First-principles data

Task: estimate the optPBE-vdW result for trigonal Ta2N (tantalum heminitride) [#162] (uniaxial strain ∥ [1-100]: +2.4%, transverse dimensions constant).
Answer: electronic density of states near the Fermi level (within about 0.2 eV) 0.376 states/eV per atom, strain energy 10.31 meV/atom and tension-positive uniaxial stress 10.12 GPa

Q: What does DFT (PBEsol) give for orthorhombic Sn3Y2 [#63] (remark: without LO-TO splitting)?
A: The top zone-centre optical mode is 200 cm⁻¹.

Task: estimate the r2SCAN+SOC result for AgSmSe2 [R-3m] (remark: doubtful: the cells may be in different spin or electronic states, so their differences needn't come from the stated change).
Answer: electronic density of states near the Fermi level (within about 0.2 eV) 1.221 states/eV per atom and maximum absolute local orbital moment 1.040 μB

Task: estimate the OFR2 result for hexagonal AlAuV4B2 [#187].
Answer: ΔEf -0.30 eV per atom

Task: estimate the MACE-MPA-0 (machine-learned potential) result for Cs2Ca2PAs [Pmma].
Answer: ΔE vs. P4mm order -4.091 meV/atom

Task: estimate the rev-vdW-DF2 result for TaW2ReS8 [Cm].
Answer: mean atomic volume 17.9 Å³/atom

Q: What does hybrid DFT (HSE06) give for zircon-type yttrium vanadate (under biaxial strain of -1% in the (100) plane)?
A: The c is 6.207 angstrom, the ρ is 4.320 g/cc, the average nearest-neighbor distance is 1.791 angstrom, the shortest V–X distance (X in the first shell) is 1.693 angstrom, the distance from V to its farthest first-shell neighbor is 1.695 angstrom and the lattice strain Δd/d0 of the (100) planes is 0.553 %.
Measurements on unstrained YVO4 (I41/amd) find a density of 4.22 g/cm³ (298 K). Measurements on unstrained YVO4 (zircon, I41/amd) find a = 7.12, c = 6.29 Å.

Task: estimate the rMS-RPBEl result for tetragonal RhV7 [#139] (under biaxial strain of -3% in the (001) plane).
Answer: strain energy 28.89 meV/atom and mean in-plane stress σ∥ (positive = tensile) -12.29 GPa